Ge-doped AlSb (F-43m, 2.7×10²⁰ cm⁻³, 1.56% of Al sites substituted), ordered neutral dopants, r2SCAN+rVV10 lattice parameters of the pristine host, spin-orbit coupling neglected by TASK on r²SCAN geometries (remark: not checked against measurements) => computed mean energy of the minority-spin impurity band in the gap (above the valence band edge) 1.65 eV, computed bottom of the minority-spin impurity band in the gap (above the valence band edge) 1.38 eV, computed top of the minority-spin impurity band in the gap (above the valence band edge) 1.73 eV, filling of the minority-spin impurity band in the gap 5 %, share on Ge of the minority-spin impurity band in the gap 22 %, share on Ge's neighbors of the minority-spin impurity band in the gap 51 %